crystal & symmetry & theory & ΔH_f [eV atom⁻¹] \\
\hline
CaPtS3 & #194 & PBEsol & -0.80 \\